compound; symmetry; case; method; remark; result
adsorbate-free Mo (110) facet; -; O atom (bonded to W, and to 3 Mo of the surface) of intact adsorbed WOCl4, coverage = 0.89/nm2; PBEsol ΔSCF on r2SCAN+rVV10 geometries; "not checked against measurements; partly dissociated, with a bond stretched by over 18%; at best metastable, as a reacted form is lower"; core-level O 1s binding-energy shift (relative to O bonded to W in gaseous WOCl4, after adding the adsorbate-free surface's work function) -3.02 eV
p(2×2)-O/Ir(111) (0.25 ML, fcc hollow); -; Ti atom (bonded to 4 Br, and to O and Ir of the surface) of intact adsorbed TiBr4, coverage = 0.98/nm2; r2SCAN ΔSCF on r2SCAN+rVV10 geometries; "not checked against measurements; at best metastable, as a reacted form is lower; a bond of the surface opens; less sure for a transition metal in a compound"; "core-level Ti 2p3/2 binding-energy shift (relative to Ti bonded to 4 Br in gaseous TiBr4, after adding the adsorbate-free surface's work function) -3.01 eV; initial-state part of the Ti 2p3/2 shift (relative to Ti bonded to 4 Br in gaseous TiBr4, after adding the adsorbate-free surface's work function) -0.33 eV; final-state (screening) part of the Ti 2p3/2 shift (relative to Ti bonded to 4 Br in gaseous TiBr4, after adding the adsorbate-free surface's work function) -2.68 eV"
zinc-blende AlP; F-43m; Pb on Al's site; DFT (r2SCAN); -; "distance from the Pb atom to its nearest neighbour, P (charge +1) 2.55 Å; displacement of the Pb atom from the lattice site (charge +1) 0.07 Å"
CH3 adsorbed on Al-terminated NiAl(100); -; -; detailed balance with unit sticking on RPBE//rev-vdW-DF2; the same calculation in rev-vdW-DF2 missed its lab check on binding energies; "log10 of the desorption rate constant in s⁻¹ (200 °C) -7.9; log10 of the desorption rate constant in s⁻¹ (300 °C) -3.9; log10 of the desorption rate constant in s⁻¹ (400 °C) -1.0"
GaAl3P4; P-43m; Re on Al's site, an ordered alloy, in the growth that favours it most, with chemical potentials relative to the elements of -0.13 eV for Re and -0.83 eV for Al; r2SCAN with HSE06 band edges; not checked against measurements; formation energy with Fermi level in mid gap 2.61 eV
amorphous In-Ga-Zn oxide (In:Ga:Zn = 4:1:1); -; O atom (bonded to 3 In and 1 Ga at 1.96 to 2.27 Å), defect-free, quenched sample 5; DFT (r2SCAN); "such values missed their lab check; a learned potential made the glass"; "quadrupole coupling C_Q of ¹⁷O -2.11 MHz; field-gradient asymmetry η 0.58"
the gas-phase protolysis RhF6 + (CH3)2NNH2 → Rh(CH3N(CH3)NH)F5 + HF; -; -; ωB97M-V on a saddle from the learned potential OrbMol-v2; "not checked against measurements; DFT didn't confirm this saddle"; transition-state electronic energy relative to the separated reactants (quartet path) -227.0 kJ/mol
Ca/W co-doped tetragonal HfO2 (P42/nmc) with 6.25% Ca and 6.25% W on the cation sites; -; 0 GPa, Hf28Ca2W2O64 quasirandom supercell, single configuration; r2SCAN+rVV10; "not checked against measurements; the tetragonal cell is distorted, and is tetragonal only on average"; "Hill bulk modulus 145 GPa; Hill shear modulus 40 GPa"
monoclinic (P21/c) HfO2 with uncompensated vacancies on 3.12% of the O sites; -; clamped to the polar phase's (111) plane at 0% biaxial strain, in its own lowest orientation, Hf32O62 cell; DFT (r2SCAN); "not checked against measurements; the monoclinic phase is strongly distorted"; energy relative to the polar Pca21 film 32.5 meV per formula unit
adsorbed SiN(C(CH3)(NCH3))(CH3) on the Co/Si-terminated (110) surface of CoSi2; -; -; r2SCAN+rVV10//rev-vdW-DF2; the same calculation in rev-vdW-DF2 missed its lab check; formation energy (against CH4(g), NH3(g), SiH4(g) and H2(g)) 2.62 eV
wurtzite BeO; P63mc; F on O's site next to interstitial H, charge 0, Cs symmetry, atom: the defect's H, with 2 Be as neighbours; DFT (r2SCAN); -; bond angle Be-H-Be 165 degrees
amorphous Ga-Zn-O with Ga:Zn = 1:1; -; Zn atom (bonded to 4 O at 1.90 to 2.06 Å) (the lower in coupling of 2 such), no defects, quench #3; DFT (r2SCAN); "such values missed their lab check; a learned potential made the glass"; "quadrupole coupling C_Q of ⁶⁷Zn -25.8 MHz; field-gradient asymmetry η 0.35"
4H-SiC; P63mc; K on C's site, 4H polytype, hexagonal (h) C site, charge +1, 2 unpaired electrons, no free-carrier scattering, 1e20 defects/cm³; PBEsol (partly with r2SCAN force constants) + T-matrix and Boltzmann transport; "the same calculation in r2SCAN missed its lab check on dopants that give free carriers; the defect's scattering is probably a little low; leaves out scattering by the defect's spin or reorientation; from a small supercell, whose images affect the defect strongly; sensitive to a small gap between the defect's levels"; "mean phonon-defect scattering rate (2 THz) 2.4 ns⁻¹; mean phonon-defect scattering rate (3 THz) 400 ns⁻¹; mean phonon-defect scattering rate (4 THz) 58 ns⁻¹; mean phonon-defect scattering rate (6 THz) 57 ns⁻¹; mean phonon-defect scattering rate (8 THz) 150 ns⁻¹; mean phonon-defect scattering rate (12 THz) 140 ns⁻¹"
Al2SbAs; P-4m2; Gd on Al's site, an ordered alloy, in the growth that favours it most, with chemical potentials relative to the elements of -2.43 eV for Gd and 0 eV for Al; r2SCAN+rVV10 with HSE06 band edges; "the guest's 4f shell is frozen; not checked against measurements"; "formation energy with Fermi level at valence band top (charge 0) 2.09 eV; formation energy with Fermi level in mid gap 2.09 eV"
ZrN(100), initially unterminated, after 4.8 N/nm² were exchanged for 3 Cl each; -; A = 0.84 nm² per surface cell; RPBE//r2SCAN+rVV10; a rebuilt layer, which a real surface needn't reach; "work function 4.66 eV; change in work function from the unmodified surface 2.54 eV"
CO on vicinal-silanol-terminated α-quartz SiO2(10-10) (7.6 silanols per nm²); -; molecular adsorbate, areal density 0.76 nm⁻²; HSE06-D3//r2SCAN+rVV10; the same calculation in r2SCAN+rVV10 missed its lab check; adsorption energy (negative if bound) -0.21 eV
rutile TiO2; #136; Ta incorporated on the Ti sublattice, charge 0, spin 1/2, about C2v symmetry, nucleus: Ta with 6 O at 1.96 to 1.99 Å, part of the defect, 8.86 Å from the atom with the most spin; hybrid DFT (HSE06); "transition-metal guests' couplings missed their lab check; the defect's images may have set the spin's place; the isotropic part lacks core polarization; in a test radical the isotropic part was over 25% off the all-electron value"; axial ¹⁸¹Ta hyperfine coupling b (A∥ = a + 2b) 0.02 MHz
rutile GeO2; P42/mnm; Au on Ge's site, net spin 1 μB at charge 0 and 2 μB at charge -1; DD-r2SCAN; such values missed their lab check; "relaxation energy (charge 0, from the geometry of charge -1) 1.17 eV; Huang Rhys factor (charge 0, from the geometry of charge -1) 16; effective phonon energy (charge 0, along the 0/-1 configuration coordinate) 70 meV; relaxation energy (charge -1, from the geometry of charge 0) 1.27 eV; Huang Rhys factor (charge -1, from the geometry of charge 0) 18; effective phonon energy (charge -1, along the 0/-1 configuration coordinate) 67 meV"
rutile GeO2 (P42/mnm) with Ta/(Ta+Ge) = 6.25% (2.2×10²¹ cm⁻³); -; neutral dopants on a regular lattice, r2SCAN cell of the dopant-free crystal, SOC off; TASK on r2SCAN geometries; not checked against measurements; "band velocity relative to the undoped band's (corrected for the array's band folding, conduction band, at the level that one electron per dopant would reach) 0.98; spectral weight kept by the unfolded band (conduction band, at the level that one electron per dopant would reach) 90 %; share of the band on Ta (conduction band, at the level that one electron per dopant would reach) 1.8 %; share of the band on the replaced atom before doping (conduction band, at the level that one electron per dopant would reach) 3.5 %"
NH2 on clean Au(111); -; molecular adsorbate, areal density 0.86 nm⁻²; r2SCAN+rVV10; "this method missed its lab check; the real surface's reconstruction is left out"; adsorption energy (negative if bound) -1.75 eV
the reaction Ru(acac)3(g) + 69/4 O2(g) → Ru(s) + 15 CO2(g) + 21/2 H2O(g); -; acac: acetylacetonate; ωB97M-V with measured sublimation enthalpies; this method missed its lab check; reaction enthalpy at 298 K -74.67 eV
Nb/Nb(110), single adatom at a close-packed step; -; -; transition-state theory on PBEsol; the same calculation in r2SCAN+rVV10 missed its lab check on barriers; "rate per path of hopping along the step's foot (25 °C) 1.1e+06 s⁻¹; rate per path of hopping along the step's foot (100 °C) 2e+07 s⁻¹; rate per path of hopping along the step's foot (250 °C) 5.5e+08 s⁻¹; rate per path of hopping along the step's foot (400 °C) 3.4e+09 s⁻¹"
the gas-phase protolysis Ru(MeCp)2 + HCl → Ru(MeCp)Cl + MeCpH; -; MeCpH: 1-methylcyclopentadiene; transition-state theory with Eckart tunneling on ωB97M-V//ωB97X-D3(BJ); this method missed its lab check on rates; "log10 of the reaction probability per collision (100 °C, high-pressure limit) -23.8; log10 of the reaction probability per collision (200 °C, high-pressure limit) -19.5; log10 of the reaction probability per collision (300 °C, high-pressure limit) -16.7; log10 of the reaction probability per collision (400 °C, high-pressure limit) -14.8"
elementary step (CH3)2NNH2* → N(CH3)2* + NH2* over Rh(111) in the presence of 3.0 preadsorbed CH2CHCH2 species per nm²; -; lateral cell area: 1.01 nm²; r2SCAN+rVV10//rev-vdW-DF2; "the same calculation in rev-vdW-DF2 missed its lab check on clean surfaces' barriers; any barrier to entering the layer is left out; the slab's lower magnetic state isn't used"; energy of the transition state relative to the gas-phase reactant -0.70 eV
amorphous indium gallium zinc oxide with an atomic ratio of In:Ga:Zn = 1:3:6; -; "O atom (bonded to 2 In and 2 Zn; 2.68 Å from the defect) at an O vacancy holding one H (charge -1; as H on metal; the missing O was bonded to 3 In and 1 Zn; nearest metals In at 2.1 Å, Zn at 2.3 Å, In at 2.4 Å, In at 2.4 Å and In at 3.1 Å)"; HSE06 on r2SCAN geometries; "such values missed their lab check; a learned potential made the glass; it may ionize in a larger cell; metals trap two of the electrons, and in HSE06 such forms are almost never as stable as charge +1"; quadrupole coupling C_Q of ¹⁷O -2.04 MHz
Ti2CN; #141; one F atom captured by the Ti monovacancy, F coordinated by 5 Ti and 1 C, host C displaced from the lattice sites; DFT (r2SCAN); -; "Bader charge of F -0.85 e; Bader volume of F 10.8 Å³"
Ta; #229; randomly distributed Ge_Ta substitutional defects, defect-to-lattice-site ratio 6.0:100; DFT-PBEsol; -; "shortest distance from Ge to the nearest Ge 3.08 Å; shortest distance from Ge to the nearest Ta 2.70 Å; shortest distance from Ta to the nearest Ta 2.72 Å"
bare tetragonal SrTiO3(001), TiO2-ended; -; ordered monolayer of the phosphonic acid C4H11O3P (R-PO(OH)2 → RPO3H* + H*, R = butyl, H* on a surface anion), coverage 3.3 molecules nm⁻², 1 per surface cell; optB88-vdW on rev-vdW-DF2 geometries; "this kind of calculation missed its lab check; such changes were mostly too negative"; change in work function on coating (the step in the vacuum level, with no band bending) -0.88 eV
bare alpha-Al2O3 (0001); -; Cl atom (bonded to Sn, and to Al of the surface) of intact adsorbed SnCl4, coverage = 0.73/nm2; PBEsol ΔSCF on r2SCAN+rVV10 geometries; "its lab check passed, but had no case like this; partly dissociated, with a bond stretched by over 18%; at best metastable, as a reacted form is lower"; core-level Cl 2p3/2 binding energy (from the vacuum level of the adsorbate-free surface, calibrated to one measured line) 204.28 eV
neodymium-doped ZrO2 in the polar Pca2_1 phase, Nd on 6.25% of cation sites with compensating V_O on 1.56% of O sites; -; ε_biax = 0%, (001) film, one Zr30Nd2O63 SQS, monodomain, axes: 1 long, 3 along P (P = 0 in fluorite); r2SCAN+rVV10; not checked against measurements; "elastic constant C11 347 GPa; elastic constant C22 360 GPa; elastic constant C33 355 GPa; elastic constant C23 120 GPa; elastic constant C13 108 GPa; elastic constant C12 137 GPa"
wurtzite GaN; P63mc; Ca on Ga's site next to In on Ga's site, charge 0, spin 1/2, about C1 symmetry, nucleus: N with 3 Ga at 1.95 to 1.98 Å and 1 Ca at 2.26 Å, with the most spin; r2SCAN on HSE06 geometries; -; "quadrupole coupling eQVzz/h of ¹⁴N 2.58 MHz; net spin on the atom (in its Voronoi cell) 0.626 electrons"
hydroxyl-covered monoclinic ZrO2(-111) with a bridging OH density of 4.5 × 10¹⁴ cm⁻²; -; "O atom (bonded to C, and to Zr of the surface; one of 2 alike) of intact adsorbed CO2, coverage = 0.75/nm2"; r2SCAN ΔSCF on r2SCAN+rVV10 geometries; "not checked against measurements; a bond of the surface opens"; "core-level O 1s binding-energy shift (relative to O bonded to C in gaseous CO2) -4.87 eV; initial-state part of the O 1s shift (relative to O bonded to C in gaseous CO2) -2.24 eV; final-state (screening) part of the O 1s shift (relative to O bonded to C in gaseous CO2) -2.63 eV"